Simulation summary

## Pb2SbI (R-3m), interstitial In
the study of a defect (r²SCAN+rVV10, against HSE06's band edges) results
ΔH_f of the defect at E_F = E_VBM + E_g/2 in its most favorable growth limit: 1.83 eV
energy to form the interstitial from its elemental reservoir at a mid-gap Fermi level: 1.65 eV

## zinc-blende CdTe, point defect Cl_i
the study of a defect (r²SCAN, against HSE06's band edges) results
ΔH_f of the defect at E_F = E_VBM + E_g/2 in its most favorable growth limit: 1.67 eV
energy to form the interstitial from its elemental reservoir at a mid-gap Fermi level: 0.17 eV

## MgNi7B16O32 (C2)
r²SCAN+U results
magnetic moment per atom: 0.04 μB per atom

## monoclinic ZrO2
r2SCAN meta-GGA results
energy of the self-trapped electron level below the conduction band edge: 0.67 eV
self-trapping energy of the electron polaron: 0.10 eV
self-trapping energy of a metal- or metalloid-centered electron polaron: 0.10 eV

## CsAsTeO6 (Imma)
HSE06 hybrid DFT results
atomic volume: 13.2 Å³ per atom

## Th3SiBi2(010) surface (Fddd)
RPBE results
ΔE_N (RPBE): -1.58 eV

## Ca7Mn(O2)8 (P1)
r²SCAN0 results
atomic volume: 12.1 Å³ per atom

## ordered Ge0.5Si0.5S2 (I-4), point defect O_i
r2SCAN meta-GGA results
remark: with the framework broken
interstitial oxygen binding energy: 0.92 eV

## BiF3(0001) surface (P-3c1)
r2SCAN meta-GGA results
ionization potential (IP): 8.61 eV

## Li3Cd3Sn (P63/m)
r2SCAN meta-GGA results
formation energy: -0.28 eV/atom

## Sr5Nb4O15 (P-3c1)
r²SCAN+rVV10 results
G-modulus: 68 GPa
elastic modulus (E): 176 GPa

## In3SbTe3 (Cm)
r²SCAN+rVV10 results
atomic volume: 36.0 Å³ per atom

## monoclinic NiWO4
r²SCANh results
formation energy: -2.08 eV/atom
experimental value: formation enthalpy = -1128.8 kJ/mol (monoclinic, 298 K)

## ScO (Pmmn)
DFT (PBEsol) results
crystallographic density D_x: 3.58 g/cm^3
formation energy ΔE_cp relative to the most competing phases: 83 meV per atom
N(E_F): 0.23 per eV per atom

## Rb2AgTaS4 (Fddd)
DD-RSH-CAM with spin-orbit coupling results
calculated minimum direct energy gap less the fundamental gap with the dielectric-dependent range-separated hybrid DD-RSH-CAM: 0.00 eV

## Nb5CuB2 (I4/mcm)
r2SCAN meta-GGA results
atomic volume: 14.1 Å³ per atom

## CaLa2SnO6(11-23) surface (R3)
r2SCAN meta-GGA results
surface energy σ: 1.09 J/m2

## 1T-PtS2
r²SCAN+D4 results
K_0: 47 GPa

## Nb6RhPd (Pm-3), (321) surface
r2SCAN meta-GGA results
electron work function: 3.89 eV

## AuIrSe4 (P2/m)
HSE06 hybrid DFT results
calculated energy band gap: 0.55 eV

## Sr2P2S6(100) surface (P21/c)
r2SCAN meta-GGA results
ionization potential (IP): 6.12 eV

## AgHg7Cd16Se16S8 (P1)
r²SCAN+rVV10 results
atomic volume: 27.3 Å³ per atom

## K3O(NO2) (I4cm)
r2SCAN meta-GGA results
crystallographic density D_x: 2.24 g/cm^3
formation energy ΔE_cp relative to the most competing phases: 22 meV per atom
cohesive energy E_c: 3.34 eV/atom

## Li3Ag3Sn (P63/m)
RPBE results
remark: −0.17 eV and +0.09 eV on other faces
ΔE_H (RPBE): -0.16 eV